| Crystal | Symmetry | System | Theory | Remark | Result |
|---|---|---|---|---|---|
| junction between Al0.75In0.25N and Ga0.75Al0.25N, strained to GaN (10−10) | - | - | HSE06 with spin–orbit coupling | the electron barrier from the first layer into the second missed its lab check | E_c(Ga0.75Al0.25N) - E_c(Al0.75In0.25N) 0.255 eV |
| ordered GeTe0.8Se0.2 | #12 | - | r²SCAN with spin–orbit coupling | The undoped crystal's own electrons and holes change the coefficient by 10 μV/K or more up to 10¹⁸ per cm³ at 300 K, up to 10¹⁹ at 600 K and up to 10²⁰ at 900 K, and the second set's often at heavier doping and lower temperature too. Those values hang on the gap, and on giving electrons and holes the same relaxation time. r2SCAN usually makes a gap too narrow. HSE06 gives these bands a gap of 0.27 eV | undoped electrical conductivity over relaxation time at 900 K 14 ×10¹⁸ per Ω m s |
| Ti3CoIr2GaAl2 | #38 | - | r²SCAN | - | Ir quadrupolar coupling constant C_Q (absolute value) 428 MHz; Ir NQR frequency ν_NQR (highest line) 215 MHz |
| SrMg2Au4 | #139 | - | r²SCAN | - | main component V_zz of the EFG tensor at Au 15.5 ×10²¹ V/m²; asymmetry parameter of the electric field gradient at Au 0.70; Au quadrupolar coupling constant C_Q (absolute value) 205 MHz; Au NQR frequency ν_NQR (highest line) 110 MHz |
| Ca3Bi2Te6 | #166 | neutral V_Bi, Bi-rich regime | r²SCAN+rVV10 | - | defect formation energy (no ionic relaxation) 2.80 eV |
| Ca2PtZn5 | #63 | - | r²SCAN | - | main component V_zz of the EFG tensor at Pt 22.5 ×10²¹ V/m²; asymmetry parameter of the electric field gradient at Pt 0.45 |
| MnGaTaO6 | P42nm | - | r²SCAN+U | - | rms atomic displacement of manganese per Cartesian direction at 298 K 0.053 Å; rms atomic displacement of gallium per Cartesian direction at 298 K 0.062 Å; rms atomic displacement of tantalum per Cartesian direction at 298 K 0.056 Å; rms atomic displacement of oxygen per Cartesian direction at 298 K 0.068 Å |
| Y2CoSi2 | #12 | - | r²SCAN with spin–orbit coupling | - | magneto-crystalline anisotropy energy density K_MCA 0.24 MJ/m³; magnetocrystalline energy 0.14 meV per magnetic atom |